Formula	Symmetry	Method	Volume [Å³/atom]
Zr5S2Se6Te2	P3m1	rVV10	26.5